{"compound": "monoclinic BaLa5S6", "space_group": "C2/m, no. 12", "method": "r²SCAN+rVV10", "avg. Bader vol. (Ba) [Å^3]": 25.3, "avg. Bader vol. (La) [Å^3]": 22.9, "avg. Bader vol. (S) [Å^3]": 29.0}
{"compound": "monoclinic C10H13N3O7", "space_group": "P2_1, no. 4", "method": "r²SCAN+rVV10", "avg. Bader vol. (C) [Å^3]": 9.4, "avg. Bader vol. (H) [Å^3]": 5.3, "avg. Bader vol. (O) [Å^3]": 16.4, "avg. Bader vol. (N) [Å^3]": 8.4}
{"compound": "rhombohedral Ca2Co17", "space_group": "R-3m, no. 166", "method": "r2SCAN", "avg. Bader vol. (Ca) [Å^3]": 12.1, "avg. Bader vol. (Co) [Å^3]": 12.8}
{"compound": "La3Ir2Ge4", "space_group": "C2/m", "method": "r2SCAN", "avg. Bader vol. (La) [Å^3]": 22.4, "avg. Bader vol. (Ir) [Å^3]": 23.3, "avg. Bader vol. (Ge) [Å^3]": 21.9}
{"compound": "monoclinic SnSb2O3Br2", "space_group": "P2_1/m, no. 11", "method": "r²SCAN+rVV10", "avg. Bader vol. (Sn) [Å^3]": 25.5, "avg. Bader vol. (Sb) [Å^3]": 23.5, "avg. Bader vol. (O) [Å^3]": 14.3, "avg. Bader vol. (Br) [Å^3]": 38.5}
{"compound": "cubic VFeIrZn", "space_group": "F-43m, no. 216", "method": "r2SCAN", "avg. Bader vol. (V) [Å^3]": 9.5, "avg. Bader vol. (Fe) [Å^3]": 11.8, "avg. Bader vol. (Ir) [Å^3]": 20.0, "avg. Bader vol. (Zn) [Å^3]": 10.8}
{"compound": "trigonal Nb3Te2Se4", "space_group": "P3m1, no. 156", "method": "r²SCAN+rVV10", "avg. Bader vol. (Nb) [Å^3]": 14.6, "avg. Bader vol. (Te) [Å^3]": 33.0, "avg. Bader vol. (Se) [Å^3]": 28.5}
{"compound": "orthorhombic Sr3Ni6Sb4P2", "space_group": "Immm, no. 71", "method": "r2SCAN", "avg. Bader vol. (Sr) [Å^3]": 18.2, "avg. Bader vol. (Ni) [Å^3]": 14.4, "avg. Bader vol. (Sb) [Å^3]": 28.1, "avg. Bader vol. (P) [Å^3]": 18.0}
{"compound": "tetragonal ordered In2.5Ga0.5Sn2", "space_group": "P4/mmm, no. 123", "method": "r2SCAN", "avg. Bader vol. (In) [Å^3]": 25.1, "avg. Bader vol. (Ga) [Å^3]": 22.6, "avg. Bader vol. (Sn) [Å^3]": 28.3}
{"compound": "orthorhombic CaLaNiPd", "space_group": "Amm2, no. 38", "method": "r2SCAN", "avg. Bader vol. (Ca) [Å^3]": 14.6, "avg. Bader vol. (La) [Å^3]": 24.8, "avg. Bader vol. (Ni) [Å^3]": 24.0, "avg. Bader vol. (Pd) [Å^3]": 29.7}
{"compound": "RbNaHg2Br6", "space_group": "R-3", "method": "r²SCAN+rVV10", "avg. Bader vol. (Rb) [Å^3]": 28.8, "avg. Bader vol. (Na) [Å^3]": 9.3, "avg. Bader vol. (Hg) [Å^3]": 21.0, "avg. Bader vol. (Br) [Å^3]": 38.0}
{"compound": "tetragonal Sr2Mg3Zn4Al", "space_group": "P-4m2, no. 115", "method": "r2SCAN", "avg. Bader vol. (Sr) [Å^3]": 21.3, "avg. Bader vol. (Mg) [Å^3]": 9.7, "avg. Bader vol. (Zn) [Å^3]": 34.4, "avg. Bader vol. (Al) [Å^3]": 23.1}
{"compound": "tetragonal Nb5Si2As", "space_group": "I4/mcm, no. 140", "method": "r2SCAN", "avg. Bader vol. (Nb) [Å^3]": 15.4, "avg. Bader vol. (Si) [Å^3]": 16.3, "avg. Bader vol. (As) [Å^3]": 20.1}
{"compound": "tetragonal Sc2TaIr5B2", "space_group": "P4/mbm, no. 127", "method": "r2SCAN", "avg. Bader vol. (Sc) [Å^3]": 9.5, "avg. Bader vol. (Ta) [Å^3]": 12.2, "avg. Bader vol. (Ir) [Å^3]": 18.9, "avg. Bader vol. (B) [Å^3]": 7.2}
{"compound": "Ta2RhPd", "space_group": "I4/mmm", "method": "r2SCAN", "avg. Bader vol. (Ta) [Å^3]": 14.2, "avg. Bader vol. (Rh) [Å^3]": 17.6, "avg. Bader vol. (Pd) [Å^3]": 17.1}
{"compound": "Mn3Zn", "space_group": "P4/mmm", "method": "r2SCAN", "avg. Bader vol. (Mn) [Å^3]": 14.1, "avg. Bader vol. (Zn) [Å^3]": 15.6}
{"compound": "monoclinic YPt2Sn", "space_group": "P2_1/m, no. 11", "method": "r2SCAN", "avg. Bader vol. (Y) [Å^3]": 14.7, "avg. Bader vol. (Pt) [Å^3]": 23.9, "avg. Bader vol. (Sn) [Å^3]": 18.5}
{"compound": "LiAc(SO4)2", "space_group": "P-3m1", "method": "r2SCAN", "avg. Bader vol. (Li) [Å^3]": 3.1, "avg. Bader vol. (Ac) [Å^3]": 20.8, "avg. Bader vol. (S) [Å^3]": 3.4, "avg. Bader vol. (O) [Å^3]": 15.7}
{"compound": "cubic Pd3CdH", "space_group": "Pm-3m, no. 221", "method": "r2SCAN", "avg. Bader vol. (Pd) [Å^3]": 16.0, "avg. Bader vol. (Cd) [Å^3]": 15.0, "avg. Bader vol. (H) [Å^3]": 2.9}
{"compound": "Tl2AgAsSe4", "space_group": "P1", "method": "r²SCAN+rVV10", "avg. Bader vol. (Tl) [Å^3]": 29.4, "avg. Bader vol. (Ag) [Å^3]": 21.9, "avg. Bader vol. (As) [Å^3]": 17.9, "avg. Bader vol. (Se) [Å^3]": 29.3}
{"compound": "orthorhombic Ca2Mg3Pd4", "space_group": "Cmce, no. 64", "method": "r2SCAN", "avg. Bader vol. (Ca) [Å^3]": 14.3, "avg. Bader vol. (Mg) [Å^3]": 7.0, "avg. Bader vol. (Pd) [Å^3]": 32.0}
{"compound": "PaBrCl4", "space_group": "Pnnm", "method": "r²SCAN+rVV10", "avg. Bader vol. (Pa) [Å^3]": 18.3, "avg. Bader vol. (Br) [Å^3]": 38.9, "avg. Bader vol. (Cl) [Å^3]": 33.6}
{"compound": "NbP4O12", "space_group": "C2/c", "method": "r2SCAN", "avg. Bader vol. (Nb) [Å^3]": 10.5, "avg. Bader vol. (P) [Å^3]": 2.9, "avg. Bader vol. (O) [Å^3]": 16.3}
{"compound": "trigonal SrPtIrO6", "space_group": "P312, no. 149", "method": "r2SCAN", "avg. Bader vol. (Sr) [Å^3]": 17.7, "avg. Bader vol. (Pt) [Å^3]": 12.6, "avg. Bader vol. (Ir) [Å^3]": 11.1, "avg. Bader vol. (O) [Å^3]": 14.2}
{"compound": "Ti5Ga11", "space_group": "P4mm", "method": "r2SCAN", "avg. Bader vol. (Ti) [Å^3]": 11.4, "avg. Bader vol. (Ga) [Å^3]": 17.2}
{"compound": "Ca5As3H", "space_group": "P63/mcm", "method": "r2SCAN", "avg. Bader vol. (Ca) [Å^3]": 14.5, "avg. Bader vol. (As) [Å^3]": 39.5, "avg. Bader vol. (H) [Å^3]": 14.3}
{"compound": "orthorhombic CaReO4", "space_group": "Pbcn, no. 60", "method": "r2SCAN", "avg. Bader vol. (Ca) [Å^3]": 12.2, "avg. Bader vol. (Re) [Å^3]": 9.9, "avg. Bader vol. (O) [Å^3]": 14.8}
{"compound": "rhombohedral TlCeIn2Cl6", "space_group": "R3, no. 146", "method": "r²SCAN+U", "avg. Bader vol. (Tl) [Å^3]": 33.5, "avg. Bader vol. (Ce) [Å^3]": 20.7, "avg. Bader vol. (In) [Å^3]": 34.9, "avg. Bader vol. (Cl) [Å^3]": 35.3}
{"compound": "orthorhombic Lu3B5O12", "space_group": "Pmna, no. 53", "method": "r2SCAN", "avg. Bader vol. (Lu) [Å^3]": 11.3, "avg. Bader vol. (B) [Å^3]": 1.2, "avg. Bader vol. (O) [Å^3]": 11.7}
{"compound": "rhombohedral Sr3Pt7Au2", "space_group": "R-3m, no. 166", "method": "r2SCAN", "avg. Bader vol. (Sr) [Å^3]": 16.9, "avg. Bader vol. (Pt) [Å^3]": 21.0, "avg. Bader vol. (Au) [Å^3]": 19.8}
{"compound": "monoclinic Sc4NBrCl4", "space_group": "C2/m, no. 12", "method": "r2SCAN", "avg. Bader vol. (Sc) [Å^3]": 11.1, "avg. Bader vol. (N) [Å^3]": 16.0, "avg. Bader vol. (Br) [Å^3]": 31.3, "avg. Bader vol. (Cl) [Å^3]": 27.1}
{"compound": "SrPdPtSn2", "space_group": "I-4m2", "method": "r2SCAN", "avg. Bader vol. (Sr) [Å^3]": 20.0, "avg. Bader vol. (Pd) [Å^3]": 23.2, "avg. Bader vol. (Pt) [Å^3]": 27.2, "avg. Bader vol. (Sn) [Å^3]": 24.5}